DFT results

compound  symmetry  system  method  remark  result
rhombohedral ordered In0.5Ga0.5N  R3m, No. 160  ε_[0001] = -0.5%, uniaxial  PBE+D3  -  elastic strain energy 0.338 meV per atom; stress along the uniaxial loading direction (positive for tension) -1.293 GPa
α-GeTe  R3m  +2% biaxial strain in the (11-20) plane  LDA  -  elastic strain energy 6.588 meV per atom; average in-plane stress (σxx + σyy)/2 (tensile > 0) 1.883 GPa
Pt2Si  I4/mmm  -1.5% biaxial strain in the (001) plane  PET-MAD-S 1.6 (machine-learned potential)  doubtful  elastic strain energy 0.697 meV per atom; average in-plane stress (σxx + σyy)/2 (tensile > 0) -0.065 GPa
beta-silicon carbide  -  ε_[110] = -2.4%, uniaxial  PBE+D3(BJ)  -  elastic strain energy 9.181 meV per atom; stress along the uniaxial loading direction (positive for tension) -11.90 GPa
periclase (magnesium oxide)  -  applied [001]–[110] shear of +2.25%  r²SCAN+D4  -  elastic strain energy 2.309 meV per atom; shear stress component 3.610 GPa
fcc copper  -  ε_[111] = +3%, uniaxial  PET-OMat-S (machine-learned potential)  -  elastic strain energy 6.076 meV per atom; stress along the uniaxial loading direction (positive for tension) 5.406 GPa
hexagonal indium nitride  -  (0001) plane strained biaxially by +3.6%, remaining dimensions unchanged  GGA-PBEsol  -  elastic strain energy 35.70 meV per atom; average in-plane stress (σxx + σyy)/2 (tensile > 0) 9.867 GPa
rock-salt ZrC  Fm-3m  +3.38% shear strain between [110] and [001]  PET-OMAD-S (machine-learned potential)  -  elastic strain energy 5.243 meV per atom; shear stress component 4.205 GPa
cubic cesium hexachloroplumbate(IV)  Fm-3m, No. 225  -2.4% isotropic strain within the (001) plane  GGA-PBEsol  -  elastic strain energy 2.200 meV per atom; average in-plane stress (σxx + σyy)/2 (tensile > 0) -0.500 GPa
cubic KTO  -  ε_[001] = -4.5%, uniaxial  GGA-PBEsol  -  elastic strain energy 41.55 meV per atom; stress along the uniaxial loading direction (positive for tension) -24.60 GPa
trigonal ordered Si0.5Ge0.5  P-3m1, No. 164  +2% isotropic strain within the (0001) plane  Tersoff (force field)  -  elastic strain energy 10.28 meV per atom; average in-plane stress (σxx + σyy)/2 (tensile > 0) 3.758 GPa
zinc-blende cadmium selenide  F-43m, No. 216  -0.8% isotropic strain within the (001) plane  vdW-DF-cx  -  elastic strain energy 0.536 meV per atom; average in-plane stress (σxx + σyy)/2 (tensile > 0) -0.307 GPa
GeSi3  P3m1  -1% biaxial strain in the (0001) plane  r²SCAN  -  elastic strain energy 3.068 meV per atom; average in-plane stress (σxx + σyy)/2 (tensile > 0) -2.379 GPa
ZnTe  F-43m  -1.5% biaxial strain in the (001) plane  r²SCAN  -  elastic strain energy 2.934 meV per atom; average in-plane stress (σxx + σyy)/2 (tensile > 0) -1.107 GPa
NaNCO  R3m  +1% biaxial strain in the (0001) plane  SevenNet-0 (machine-learned potential)  -  elastic strain energy 0.381 meV per atom; average in-plane stress (σxx + σyy)/2 (tensile > 0) 0.405 GPa
2H-tin disulfide  P-3m1, No. 164  -2.25% [1-100] uniaxial strain, lateral dimensions fixed  PBE+D3(BJ)  -  elastic strain energy 5.071 meV per atom; stress along the uniaxial loading direction (positive for tension) -3.080 GPa